First-principles data

| formula | space group | system | functional | result |
|---|---|---|---|---|
| TiIrAgGa | F-43m | on the lattice of TiIrCuGa | DFT (PBEsol) | DOS near E_F (about ±0.2 eV) 0.809 states/eV per atom; Fermi velocity averaged over the Fermi surface 2.920 10⁵ m/s; unscreened plasma energy averaged over polarisation directions 3.957 eV; ρ × λ (directional average) 10.41 10⁻¹⁶ Ω m² |
| tetragonal RuCu | I4₁/amd | - | MGGAC | DOS near E_F (about ±0.2 eV) 0.991 states/eV per atom; Fermi velocity averaged over the Fermi surface 3.312 10⁵ m/s |
| orthorhombic SrYPtGa | Amm2 | - | hybrid DFT (HSE06) | DOS near E_F (about ±0.2 eV) 0.491 states/eV per atom; Fermi velocity averaged over the Fermi surface 4.270 10⁵ m/s; Hill shear modulus 22.97 GPa; VRH Young's modulus 59.95 GPa; ν (Hill average) 0.305; polycrystalline longitudinal sound velocity 3.434 km s⁻¹ |
| monoclinic InAl₃N₃As | Pm | - | DFT (LDA) | DOS near E_F (about ±0.2 eV) 0.072 states/eV per atom |
| HfTi2 | P-62m | - | WC | DOS near E_F (about ±0.2 eV) 0.977 states/eV per atom |
| tetragonal NbIr₄ | I4/m | - | MS2 | DOS near E_F (about ±0.2 eV) 0.800 states/eV per atom |
| cubic MgY₂Ag | Fm3̄m | - | hybrid DFT (HSE06) | DOS near E_F (about ±0.2 eV) 0.661 states/eV per atom; Fermi velocity averaged over the Fermi surface 5.146 10⁵ m/s |
| tetragonal HfZr₂Pd | P4/mmm | - | DFT (r2SCAN) | DOS near E_F (about ±0.2 eV) 0.862 states/eV per atom |